Calculated properties

At the GGA-PBEsol level, La on Al's site next to a vacancy of Al in wurtzite AlN in P63mc (in the lowest form on its migration path) (remark: not checked against measurements) shows a lowest principal value of the elastic dipole (positive if it expands the crystal) (charge -3, Fermi level at the valence band top) of -2.8 eV, a middle principal value of the elastic dipole (positive if it expands the crystal) (charge -3, Fermi level at the valence band top) of 36.8 eV and a highest principal value of the elastic dipole (positive if it expands the crystal) (charge -3, Fermi level at the valence band top) of 40.0 eV.
At the r2SCAN meta-GGA level, the vacancy-vacancy pair (V_N–V_Si) in beta-Si3N4 (ground-state structure at each charge state q) (remark: not checked against measurements) shows a lowest principal value of the elastic dipole (positive if it expands the crystal) (charge -1, Fermi level at the valence band top) of -23.3 eV, a middle principal value of the elastic dipole (positive if it expands the crystal) (charge -1, Fermi level at the valence band top) of -6.9 eV and a highest principal value of the elastic dipole (positive if it expands the crystal) (charge -1, Fermi level at the valence band top) of -4.2 eV.
At the r2SCAN meta-GGA level, Ag replacing Al (Ag_Al) in theta-Al2Cu (remark: not checked against measurements) shows a lowest principal value of the elastic dipole (positive if it expands the crystal) of -1.3 eV, a middle principal value of the elastic dipole (positive if it expands the crystal) of 1.4 eV and a highest principal value of the elastic dipole (positive if it expands the crystal) of 3.6 eV.
At the RPBE level, the Re-vacancy pair (Re_Ru–V_Ru) in hcp Ru in P63/mmc, hexagonal (lowest-energy structure on the migration pathway) (remark: a rival form or path lies close; the same calculation in PBEsol missed its lab check) shows a lowest principal value of the elastic dipole (positive if it expands the crystal) of -5.8 eV, a middle principal value of the elastic dipole (positive if it expands the crystal) of -5.4 eV and a highest principal value of the elastic dipole (positive if it expands the crystal) of -5.3 eV.
At the DD-r2SCAN level, the B-P pair (B_C–P_C) in 4H-SiC (ground-state structure at each charge state q) (remark: not checked against measurements) shows a lowest principal value of the elastic dipole (positive if it expands the crystal) (charge +1, Fermi level at the valence band top) of 16.3 eV, a middle principal value of the elastic dipole (positive if it expands the crystal) (charge +1, Fermi level at the valence band top) of 24.7 eV and a highest principal value of the elastic dipole (positive if it expands the crystal) (charge +1, Fermi level at the valence band top) of 29.0 eV.
According to r2SCAN meta-GGA, the N-H pair (N_P–H_i) in cubic InP in F-43m, cubic (ground-state structure at each charge state q) has a lowest principal value of the elastic dipole (positive if it expands the crystal) (charge +1, Fermi level at the valence band top) of -4.6 eV, a middle principal value of the elastic dipole (positive if it expands the crystal) (charge +1, Fermi level at the valence band top) of -4.6 eV and a highest principal value of the elastic dipole (positive if it expands the crystal) (charge +1, Fermi level at the valence band top) of 3.2 eV.
According to RPBE, Si on Nb's site next to a vacancy of Nb in Nb in Im-3m (in the lowest form on its migration path) (remark: the same calculation in PBEsol missed its lab check) has a lowest principal value of the elastic dipole (positive if it expands the crystal) of -15.2 eV, a middle principal value of the elastic dipole (positive if it expands the crystal) of -15.2 eV and a highest principal value of the elastic dipole (positive if it expands the crystal) of -12.5 eV.
According to r2SCAN meta-GGA, the N-H pair (N_O–H_i) in copper oxide Cu2O in Pn-3m, cubic (ground-state structure at each charge state q) (remark: not checked against measurements) has a lowest principal value of the elastic dipole (positive if it expands the crystal) (charge 0) of -0.8 eV, a middle principal value of the elastic dipole (positive if it expands the crystal) (charge 0) of 0.0 eV and a highest principal value of the elastic dipole (positive if it expands the crystal) (charge 0) of 1.3 eV.